Computed values

Compound  Symmetry  System  Functional  Remark  Result
WNiP2  P63/mmc  holes  HSE06+SOC  -  absolute Seebeck coefficient S(T = 600 K) at doping level N = 1e+18 cm⁻³ -6 μV K⁻¹; absolute Seebeck coefficient S(T = 600 K) at doping level N = 1e+19 cm⁻³ -5 μV K⁻¹; absolute Seebeck coefficient S(T = 600 K) at doping level N = 1e+20 cm⁻³ -5 μV K⁻¹; absolute Seebeck coefficient S(T = 600 K) at doping level N = 1e+21 cm⁻³ -4 μV K⁻¹
B4WY  Pbam  mobile holes (h⁺)  r2SCAN+SOC  The undoped crystal's own electrons and holes change the coefficient by 10 μV/K or more up to 10¹⁸ per cm³ at 300 K, up to 10¹⁹ at 600 K and up to 10²⁰ at 900 K, and the second set's often at heavier doping and lower temperature too. Those values, of which some even have their sign reversed, hang on the gap, and on giving electrons and holes the same relaxation time. r2SCAN usually makes a gap too narrow. HSE06 gives these bands a gap of 0.44 eV  absolute Seebeck coefficient S(T = 600 K) at doping level N = 1e+18 cm⁻³ -1 μV K⁻¹